- third transition state in the aqueous oxidation of the Si-B bond of SiH2(OH)-BH3⁻ (a cluster model of boron-doped silicon) by H2SO5, 3 further explicit waters, etchant at 1 mol/L, its parts already together, multistep oxidation; at this point: H transfer: B3LYP-D4/C-PCM Si-B distance (bond to the leaving group) 2.225 Å, magnitude of the imaginary frequency 541 cm-1